Calculated properties

- (100) Nb2SnBaO8 surface (C2/m), 9.0 Å film: HISS+SOC ionization energy 7.6 eV